DFT results

According to vdW-DF3-opt1, the (110) surface of RuRhAlSi [F-43m] (6.2 Å film) has an electronic density of states near the Fermi level (within about 0.2 eV) of 0.548 states/eV per atom.
At the EAM (force field) level, the (110) face of tetragonal intermetallic Zr₅Fe₄Co [P4/mmm] (6.6 Å film) shows a surface energy per unit area of 2.28 J/m².
According to r2SCAN meta-GGA, monoclinic intermetallic Mg₄La₂PtLi [Pm] has a unit-cell edge length a of 4.459 angstrom, a unit-cell parameter b of 8.398 angstrom, a lattice constant c of 5.713 angstrom, a mass density of 4.864 g/cc, a mean nearest-neighbor separation of 2.862 angstrom and an average distance between Mg and its 12 nearest neighbours of 3.266 angstrom.
According to vdW-DF2, the (100) face of orthorhombic Ti₂VSi₂Ge [Cmmm] (10.6 Å film) has a calculated E_gap of 0.00 eV.
According to DFT-LDA, orthorhombic indium aluminum gallium phosphide In₃AlGaP₅ [C222₁] has a direction-averaged hole mass m_h (harmonic mean) of 0.178 m_0.
At the HISS level, the (100) surface of Zr2TiGa2 [P4/mbm] (10.5 Å film) shows a workfunction of 3.92 eV.
At the DFT-LDA level, the (112̄0) face of trigonal cesium zinc indium chloride CsZnInCl₆ [P312] (12.9 Å film) (remark: doubtful: it includes the strain energy of another functional's geometry) shows a surface energy per unit area of 0.19 J/m².
According to DFT (PBEsol), Zn-site Au (AuZn) (next to 5 Ir, 1 Sr and 4 Zn) in monoclinic intermetallic SrIr₅Zn₇ [C2] (1 in 14) has a substitutional energy of 0.47 eV.